Calculated properties

Zr2HfN (Immm) was studied in DFT-r2SCAN, where its electron-phonon resistivity at 300 K equals 30.0 μΩ·cm.
Within DFT-PBEsol, CaZn2O3 (P63mc) is found to have an elastic modulus C$_{13}$ of 87.99 GPa, an elastic modulus C$_{33}$ of 164.3 GPa, an elastic modulus C$_{44}$ of 12.42 GPa, a polycrystalline Poisson's ratio ν (Hill average) of 0.405, a polycrystalline longitudinal elastic wave velocity v$_{l}$ of 5.622 km/s and a transverse wave speed c$_{T}$ in a polycrystalline solid of 2.251 km/s.
Within DFT-r2SCAN, BaSr$_{5}$SSe$_{3}$Te$_{2}$ (Cm) (-2.4% [100] uniaxial strain, lateral dimensions fixed) (remark: without LO-TO splitting) is found to have a highest Γ-point phonon frequency of 193 cm^-1.
Within DFT-r2SCAN, SrBiPO6 (P312) (on the lattice of BaBiPO6) (remark: without LO-TO splitting) is found to have a highest Γ-point phonon frequency of 678 cm^-1.